DFT results

formula & symmetry & method & result \\
\hline
Ca₈HP₅ & No. 82 & r²SCAN shifted to the HSE06 gap & calculated E_onset − E_g 0.29 eV; E_onset (direct absorption, α = 10/μm) 2.78 eV; linear absorption coefficient (direct transitions, 589 nm) 0.00 per μm; ideal solar cell efficiency for a 0.5 μm thick absorber with direct absorption only 11.3 % \\
La₂Se₄Sr & No. 63 & r²SCAN+rVV10 shifted to the HSE06 gap & calculated E_onset − E_g 0.57 eV; E_onset (direct absorption, α = 10/μm) 3.08 eV; linear absorption coefficient (direct transitions, 589 nm) 0.00 per μm; ideal solar cell efficiency for a 0.5 μm thick absorber with direct absorption only 9.6 % \\
Cr₂O₈RbRh & No. 12 & r²SCAN shifted to the HSE06 gap & calculated E_onset − E_g 0.23 eV; E_onset (direct absorption, α = 10/μm) 2.40 eV; linear absorption coefficient (direct transitions, 589 nm) 0.00 per μm; ideal solar cell efficiency for a 0.5 μm thick absorber with direct absorption only 13.6 % \\
C₁₂H₁₄BiBr₅N₂ & No. 14 & r²SCAN shifted to the HSE06 gap + SOC & calculated E_onset − E_g 0.00 eV; E_onset (direct absorption, α = 10/μm) 2.06 eV; ideal solar cell efficiency for a 0.5 μm thick absorber with direct absorption only 20.8 % \\
Co₂F₇K₂ & No. 40 & r²SCAN+U shifted to the HSE06 gap & calculated E_onset − E_g 1.29 eV; E_onset (direct absorption, α = 10/μm) 4.22 eV; linear absorption coefficient (direct transitions, 589 nm) 0.45 per μm; ideal solar cell efficiency for a 0.5 μm thick absorber with direct absorption only 3.3 % \\
Br₂IRb & No. 194 & r²SCAN+rVV10 shifted to the HSE06 gap & calculated E_onset − E_g 0.34 eV; E_onset (direct absorption, α = 10/μm) 3.54 eV; linear absorption coefficient (direct transitions, 589 nm) 0.00 per μm; ideal solar cell efficiency for a 0.5 μm thick absorber with direct absorption only 2.0 % \\
O₁₅Pd₄Sr₇ & No. 7 & r²SCAN shifted to the HSE06 gap & calculated E_onset − E_g 0.07 eV; E_onset (direct absorption, α = 10/μm) 3.04 eV; linear absorption coefficient (direct transitions, 589 nm) 0.00 per μm; ideal solar cell efficiency for a 0.5 μm thick absorber with direct absorption only 8.0 % \\
C₂H₅CuINS & No. 159 & r²SCAN+rVV10 shifted to the HSE06 gap & calculated E_onset − E_g 0.50 eV; E_onset (direct absorption, α = 10/μm) 3.58 eV; linear absorption coefficient (direct transitions, 589 nm) 0.00 per μm; ideal solar cell efficiency for a 0.5 μm thick absorber with direct absorption only 4.0 % \\